scalar-relativistic r2SCAN gives an isolated pair of neutral H and Hf atoms (lowest electronic state found, spin-unrestricted) a net number of unpaired spins (0.2 Å apart) of 3, a net number of unpaired spins (0.5 Å apart) of 3, a net number of unpaired spins (0.6 Å apart) of 1, a net number of unpaired spins (0.7 Å apart) of 1 and a net number of unpaired spins (0.8 Å apart) of 1.
scalar-relativistic r2SCAN predicts that a free pair of neutral iron and krypton atoms (lowest electronic state found, spin-unrestricted) has a net number of unpaired spins (0.6 Å apart) of 0.00, a net number of unpaired spins (0.7 Å apart) of 0.00, a net number of unpaired spins (0.8 Å apart) of 0.00, a net number of unpaired spins (0.9 Å apart) of 0.00, a net number of unpaired spins (1 Å apart) of 2 and a net number of unpaired spins (1.1 Å apart) of 2.
scalar-relativistic r2SCAN predicts that a free pair of neutral fluorine and vanadium atoms (lowest electronic state found, spin-unrestricted) has a net number of unpaired spins (0.4 Å apart) of 0.00, a net number of unpaired spins (0.45 Å apart) of 0.00, a net number of unpaired spins (0.6 Å apart) of 2, a net number of unpaired spins (0.7 Å apart) of 2, a net number of unpaired spins (0.8 Å apart) of 2 and a net number of unpaired spins (0.9 Å apart) of 2.
scalar-relativistic r2SCAN gives a free pair of neutral arsenic and rhenium atoms (lowest electronic state found, spin-unrestricted) a net number of unpaired spins (2 Å apart) of 2.
scalar-relativistic PBE0 gives an isolated pair of neutral Ar and As atoms (lowest electronic state found, spin-unrestricted) (remark: unlike r2SCAN's) a net number of unpaired spins (0.3 Å apart) of 1.
scalar-relativistic r2SCAN gives a free pair of neutral beryllium and zirconium atoms (lowest electronic state found, spin-unrestricted) (remark: spin-contaminated, so the true ground state's may differ) a net number of unpaired spins (0.2 Å apart) of 0.00, a net number of unpaired spins (1.8 Å apart) of 4, a net number of unpaired spins (2 Å apart) of 4 and a net number of unpaired spins (2.2 Å apart) of 4.
scalar-relativistic LDA gives a free pair of neutral aluminum and iodine atoms (lowest electronic state found, spin-unrestricted) (remark: unlike r2SCAN's) a net number of unpaired spins (0.4 Å apart) of 0.00.
scalar-relativistic r2SCAN gives a free pair of neutral iodine and mercury atoms (lowest electronic state found, spin-unrestricted) a net number of unpaired spins (1 Å apart) of 1, a net number of unpaired spins (1.1 Å apart) of 1, a net number of unpaired spins (1.2 Å apart) of 1, a net number of unpaired spins (1.3 Å apart) of 1, a net number of unpaired spins (1.4 Å apart) of 1 and a net number of unpaired spins (1.5 Å apart) of 1.
scalar-relativistic r2SCAN predicts that a free pair of neutral silicon and mercury atoms (lowest electronic state found, spin-unrestricted) has a net number of unpaired spins (0.25 Å apart) of 0.00, a net number of unpaired spins (0.3 Å apart) of 0.00, a net number of unpaired spins (0.35 Å apart) of 0.00, a net number of unpaired spins (0.4 Å apart) of 0.00, a net number of unpaired spins (0.45 Å apart) of 0.00 and a net number of unpaired spins (0.5 Å apart) of 0.00.
scalar-relativistic CCSD(T) gives a free pair of neutral potassium and lead atoms (lowest electronic state found, spin-unrestricted) (remark: less sure, as one determinant describes the pair poorly; unlike r2SCAN's) a net number of unpaired spins (0.5 Å apart) of 1.
scalar-relativistic r2SCAN predicts that an isolated pair of neutral Rb and In atoms (lowest electronic state found, spin-unrestricted) has a net number of unpaired spins (1.3 Å apart) of 2, a net number of unpaired spins (1.4 Å apart) of 2, a net number of unpaired spins (1.5 Å apart) of 2, a net number of unpaired spins (1.6 Å apart) of 2, a net number of unpaired spins (1.8 Å apart) of 2 and a net number of unpaired spins (2 Å apart) of 2.
scalar-relativistic r2SCAN gives a free pair of neutral fluorine and lead atoms (lowest electronic state found, spin-unrestricted) (remark: spin-contaminated, so the true ground state's may differ) a net number of unpaired spins (0.35 Å apart) of 1.